First-principles data

formula; symmetry; theory; remark; result
GeSi2Sn; Cm, no. 8; DFT (PBEsol); -; "frequency of the highest optical mode at Γ in the computed cell 456.5 cm^-1; SnSi3–SnGe3 mixing energy (Cm endmembers as reference) 9.501 meV per atom"
Mg2S3SeZn2; Cmm2, no. 35; DFT (LDA); -; frequency of the highest optical mode at Γ in the computed cell 354.2 cm^-1
H2SeTeTl2; P-1, no. 2; HSE06+D3; doubtful: the cell may not be fully relaxed; frequency of the highest optical mode at Γ in the computed cell 4328 cm^-1
Pb2SSeSnTe; C2, no. 5; PET-OMat-S (machine-learned potential); -; frequency of the highest optical mode at Γ in the computed cell 159.8 cm^-1
GeSi6Sn; Pm, no. 6; optPBE-vdW; -; "frequency of the highest optical mode at Γ in the computed cell 483.8 cm^-1; SnSi3–GeSi3 mixing energy (P2/m endmembers as reference) 3.065 meV per atom"
AuBr2Cs2IRb2; Cmmm, no. 65; DFT (r2SCAN); -; "frequency of the highest optical mode at Γ in the computed cell 81.82 cm^-1; Cs2Rb2AuBr3–Cs2Rb2AuI3 mixing energy (Cmmm endmembers as reference) 9.843 meV per atom"
O6Si2Sn; C2, no. 5; r2SCAN+D3(BJ)-ATM; -; "frequency of the highest optical mode at Γ in the computed cell 1077 cm^-1; SiO2–SnO2 mixing energy (P3221 endmembers as reference) 6.966 meV per atom"
In2Sb2SeTe5; Pm, no. 6; r2SCAN+D3(BJ); -; "frequency of the highest optical mode at Γ in the computed cell 177.3 cm^-1; InSbTe3–InSbSe3 mixing energy (R3m endmembers as reference) -1.767 meV per atom"
BaCa2Sb2Sr; I4mm, no. 107; DFT (r2SCAN); -; "frequency of the highest optical mode at Γ in the computed cell 222.7 cm^-1; SrCaSb–BaCaSb mixing energy (I4/mmm endmembers as reference) 6.255 meV per atom"
AlGa3C2O2; Fmm2; DFT (r2SCAN); -; "frequency of the highest optical mode at Γ in the computed cell 782.0 cm^-1; Al2CO–Ga2CO mixing energy (P-4m2 endmembers as reference) -11.99 meV per atom"
Ba2O6SnZr; R-3, no. 148; DFT (PBEsol); -; "frequency of the highest optical mode at Γ in the computed cell 770.0 cm^-1; BaSnO3–BaZrO3 mixing energy (R-3c endmembers as reference) -28.27 meV per atom"
Hg3As2BrCl; P1; HSE06+D3; -; "frequency of the highest optical mode at Γ in the computed cell 271.2 cm^-1; Hg3As2Cl2–Hg3As2Br2 mixing energy (P-1 endmembers as reference) 1.330 meV per atom"
BaHf2O6Pb; Cm, no. 8; MACE-MPA-0+D3(BJ) (machine-learned potential); -; frequency of the highest optical mode at Γ in the computed cell 609.1 cm^-1
anatase-type SnO2; I41/amd; rigid-ion Morse (force field); -; frequency of the highest optical mode at Γ in the computed cell 834.9 cm^-1
lithium metaniobate; P-1, no. 2; DFT (PBEsol); -; frequency of the highest optical mode at Γ in the computed cell 769.8 cm^-1
Au3Cl3Cs3KRb2; Cm, no. 8; r2SCAN+D4; -; "frequency of the highest optical mode at Γ in the computed cell 122.8 cm^-1; CsRbAuCl–CsKAuCl mixing energy (R3m endmembers as reference) 0.857 meV per atom"
S3SeSn2; R-3m, no. 166; r2SCAN+rVV10; -; "frequency of the highest optical mode at Γ in the computed cell 331.7 cm^-1; SnSe2–SnS2 mixing energy (R-3m endmembers as reference) 4.854 meV per atom"
GeHgO3; R-3c, no. 167; WC; -; frequency of the highest optical mode at Γ in the computed cell 688.5 cm^-1
MgCd2SeTe2; P3m1; DFT (PBEsol); -; frequency of the highest optical mode at Γ in the computed cell 253.9 cm^-1
CuMg3O4; Pm-3m, no. 221; SevenNet-l3i5 (machine-learned potential); -; frequency of the highest optical mode at Γ in the computed cell 536.6 cm^-1
AlAsIn3Sb3; Cm, no. 8; DFT (r2SCAN); -; frequency of the highest optical mode at Γ in the computed cell 310.4 cm^-1
Ba2CaSiO5; P-42m; DFT (LDA); -; frequency of the highest optical mode at Γ in the computed cell 873.6 cm^-1
Cu2Ga2Se3S; C2; hybrid DFT (HSE06); -; "frequency of the highest optical mode at Γ in the computed cell 335.1 cm^-1; CuGaSe2–CuGaS2 mixing energy (I-42d endmembers as reference) 4.398 meV per atom"
As8GeSe8Sn7; P2, no. 3; r2SCAN+D3(BJ); -; "frequency of the highest optical mode at Γ in the computed cell 286.9 cm^-1; GeAsSe–SnAsSe mixing energy (Pnna endmembers as reference) 3.515 meV per atom"
HfPtS3Se; P3m1, no. 156; PET-OMAD-S+D3(BJ) (machine-learned potential); -; frequency of the highest optical mode at Γ in the computed cell 333.5 cm^-1
Al2GeRb2Si; Amm2, no. 38; DFT (PBEsol); -; frequency of the highest optical mode at Γ in the computed cell 426.7 cm^-1
K2OsO2Br2Cl2; Fmmm; DFT (r2SCAN); -; frequency of the highest optical mode at Γ in the computed cell 956.9 cm^-1
CdCu2GeS2Te2; Fmm2, no. 42; DFT (r2SCAN); -; frequency of the highest optical mode at Γ in the computed cell 311.8 cm^-1
Hg4Se3S; P-43m; DFT (r2SCAN); -; "frequency of the highest optical mode at Γ in the computed cell 230.6 cm^-1; HgSe–HgS mixing energy (F-43m endmembers as reference) 3.513 meV per atom"
SrAg2; C2/m; SevenNet-l3i5 (machine-learned potential); -; frequency of the highest optical mode at Γ in the computed cell 123.6 cm^-1
As5B2In3; Imm2, no. 44; DFT (r2SCAN); -; frequency of the highest optical mode at Γ in the computed cell 586.9 cm^-1
CdHg5S2Se4; P1, no. 1; DFT (r2SCAN); -; "frequency of the highest optical mode at Γ in the computed cell 262.8 cm^-1; Cd3SSe2–Hg3SSe2 mixing energy (Cc endmembers as reference) 0.236 meV per atom"